## reaction COH* → CO* + H* on Al-terminated D023-ZrAl3(110)
harmonic transition-state theory on RPBE//rev-vdW-DF2 results
log10(kf/s⁻¹) at 200 °C: 9.0
log10(kf/s⁻¹) at 300 °C: 9.7
log10(kf/s⁻¹) at 400 °C: 10.3
log10 of the reverse rate constant in s⁻¹ at 300 °C, per site at unit coverages: -2.5

## a-In-Zn-O (cation ratio In:Zn = 1:2), Zn atom (bonded to 4 O; 2.69 Å from the defect) at interstitial H (charge +1; as a hydroxyl; nearest metals Zn at 2.3 Å, Zn at 2.4 Å, Zn at 2.5 Å, In at 2.6 Å and Zn at 2.7 Å)
LAK on r²SCAN geometries results
remark: such values missed their lab check; a learned potential made the glass; includes a lasting rearrangement of the glass
⁶⁷Zn quadrupole coupling constant (C_Q): 9.6 MHz

## WOF3 adsorbed on the silicon-terminated (112) face of tetragonal WSi2 already covered with 12.1 oxygen atoms per square nanometer, 1.24 nm² of surface per periodic cell
optB88-vdW//rev-vdW-DF2 results
remark: the same calculation in rev-vdW-DF2 missed its lab check on clean surfaces; the surface itself rearranges; the layer rearranges into a higher form than its reference, and a lower one may exist; may include a further rebuilding of the surface
adsorption energy, with more negative values meaning stronger binding: -1.85 eV

## elementary step SiH4* → SiH3* + H* on RuSi(110) (CsCl structure, Ru/Si termination) precovered with 13.4 O nm⁻², 0.97 nm² of surface per periodic cell
RPBE//rev-vdW-DF2 results
remark: the layer has a lower arrangement that the search missed; the surface itself rearranges; counts from the reactant's rearranged layer; the top may be too high, as its layer is in a higher form than the reactant's; may include a further rebuilding of the surface; DFT didn't follow the whole path; an earlier saddle may be higher
transition-state energy relative to the gas-phase reactant: 1.12 eV

## clean (110) facet of NiAl, ordered monolayer of the phosphonic acid C6H7O3P (R-PO(OH)2 → RPO3* + H2, R = phenyl)
r²SCAN+rVV10 on rev-vdW-DF2 geometries results
remark: this kind of calculation missed its lab check; at one density or more, the molecules pull a cation off the surface, and may etch it
preferred areal density based on per-molecule energy (3.46 versus 4.33): 3.46 molecules/nm²

## trivalent Si center back-bonded to two Si atoms and one O atom near the interface of Si(001)/SiO2/Al2O3, 0.5 Å into the Si from interface 1, the upper (001) face of Si against SiO2, total charge 0, reaction: Si• + H2 → Si-H + H
r²SCAN + transition-state theory with a kT/h prefactor results
remark: one path at one site in one model; the released atom ends up bonded, not free; the same calculation in HSE06 missed its lab check
common logarithm of the forward rate coefficient in s⁻¹, with zero-point correction, at 125 °C: 4.3
common logarithm of the forward rate coefficient in s⁻¹, with zero-point correction, at 400 °C: 8.1
log10 of the ZPE-corrected reverse rate constant in s⁻¹ at 125 °C: 5.1
log10 of the ZPE-corrected reverse rate constant in s⁻¹ at 400 °C: 8.5

## acid hydrolysis of the In–N bond in the InN cluster model In(OH)F(H2O)-NHIn(OH)2(H2O) by aqueous H3O⁺, 3 additional explicit water molecules, 1 M etchant, hydrolysis
ωB97M-V/SMD//B3LYP-D4 results
remark: this method missed its lab check; includes the metal's uptake of water; the metal may hold too few waters; forms with a further bridge, which can be much lower, were left out
electronic energy of the transition state relative to the separated reactants (In-N breaks and H transfer): -89.1 kJ/mol
electronic energy of the post-reaction complex with respect to the separated reactants: -161.3 kJ/mol

## Ge–O bond cleavage in GeH(SiH3)2-OH (a cluster model of SiGe) by H2O2 in aqueous solution with the reagent's O–O bond left intact, 3 additional explicit water molecules, 1 M etchant, direct pathway without adduct formation
r²SCAN-D4/SMD//B3LYP-D4 results
remark: this method missed its lab check
ΔG‡ at 25 °C (maximum rise in G from the reactants or any prior minimum): 67.2 kJ/mol
log10 of the per-bond transition state theory rate in s⁻¹ at 25 °C in 1 M etchant: 1.0

## hexagonal WC (space group No. 187), bromine diffusing interstitially, ground state Br_C with the C atom pushed out, fast direction lying in (001), p(Br2) = 1 bar, infinite dilution, compound formation suppressed
RPBE + harmonic transition-state theory on rescaled r²SCAN geometries and vibrations results
remark: not checked against measurements; the small cell strains the interstitial, raising its energy; the small cell strains the saddle, raising its energy; one saddle of the network is mostly a move of host atoms, with an assumed prefactor; a lower path may have been missed
log10 P (permeability in atoms/m/s, T = 100 °C): -210.7
log10 P (permeability in atoms/m/s, T = 400 °C): -109.2
log10 P (permeability in atoms/m/s, T = 800 °C): -62.0

## a-In-Zn-O (cation ratio In:Zn = 1:3), O atom (neighbours Zn at 1.89 Å (which has 4 O), Zn at 1.95 Å (4 O), In at 2.09 Å (5 O), Zn at 2.10 Å (5 O)), defect-free quenched configuration #7, spectral broadening 1 eV, measured ZnO peak used as the energy calibration standard
r²SCAN with half a core hole results
remark: such values missed their lab check; a learned potential made the glass
O K-edge XANES onset energy at σ = 0.25 Mb: 531.28 eV
centre of gravity of the oxygen K-edge X-ray absorption spectrum over 528–548 eV: 539.14 eV
O K-edge XANES peak energy (peak 1 of 4): 534.9 eV
O K-edge photoabsorption peak location (no. 2 of 4): 537.2 eV
position of the 3rd of 4 oxygen K-edge X-ray absorption peaks: 541.5 eV
energy position of peak 4 of 4 in the O K-edge X-ray absorption near-edge structure: 546.5 eV

## interstitial C near the interface of SiO2 on the polar faces of 4H-SiC (model 3), 0.6 Å into the amorphous SiO2 from interface 2, the C face, (000-1), of 4H-SiC against SiO2, bonded to 1 C + 1 O at charge +2, bonded to 1 C + 1 H + 1 O + 1 Si at charge -2, Fermi level at the VBM of 4H-SiC, against graphite
hybrid DFT (HSE06) results
remark: one site in one model; includes a wider rearrangement of the stack; not checked against measurements
formation energy, charge state +2: 0.58 eV
formation energy, charge state +1: 1.55 eV
formation energy, charge state 0: 1.87 eV

## monoclinic Ga2O3, carbon–magnesium complex (CO–MgGa), charge 0, spin 1/2, on the O site with 3 Ga at a mean 1.91 Å and the Ga site with 6 O at a mean 2.00 Å, about C1 symmetry, nucleus: O with 3 Ga at 1.82 to 2.00 Å, 2.74 Å from the atom with the most spin
r²SCAN on HSE06 geometries results
¹⁷O CQ: 4.54 MHz
Voronoi atomic spin population ρ: 0.029 electrons

## polar orthorhombic (Pca21) HfO2 with Lu on 6.25% of the cation sites and compensating vacancies on 1.56% of the O sites, clamped to the polar phase's (111) plane at 0% biaxial strain, in its own lowest orientation, one quasi-random Hf30Lu2O63 cell
DFT (PBEsol) results
remark: not checked against measurements
energy relative to the polar o-phase (Pca2_1) film: 0.0 meV per formula unit

## AlH3(N(CH3)3) adsorbed on Ru(0001) precovered with 2.5 acac per nm², 1.59 nm² cell, acac: acetylacetonate
optB88-vdW//rev-vdW-DF2 results
remark: the same calculation in rev-vdW-DF2 missed its lab check on clean surfaces
adsorption energy, with more negative values meaning stronger binding: -3.28 eV

## Sc-N bond breaking by OH⁻(aq) in ScN modeled as a ScF2(H2O)-NHSc(OH)2(H2O) cluster, 3 additional explicit water molecules, 1 M etchant, hydrolysis
ωB97M-V/C-PCM//B3LYP-D4 results
remark: this method missed its lab check; the metal has fewer neighbors than in many solids, so may react far more easily than its film; the metal may hold too few waters; ωB97M-V's barriers on metals are below measured ones; forms with a further bridge, which can be much lower, were left out
ΔG‡ at 25 °C (maximum rise in G from the reactants or any prior minimum): 49.1 kJ/mol
log10 of the per-bond transition state theory rate in s⁻¹ at 25 °C in 1 M etchant: 4.2

## ScAl (space group Pm-3m), Ir migration by the vacancy mechanism, on Sc's site, paired with a vacancy of Sc, rich limits set by the pure elements or spontaneous vacancies, ignoring other compounds
DFT (r2SCAN) results
remark: this method missed its lab check; may not be converged with the cell's size; diffusion in real samples may be far faster
Q with thermal equilibrium vacancies (Sc-rich limit): 2.48 eV
Q with thermal equilibrium vacancies (Al-rich limit): 1.50 eV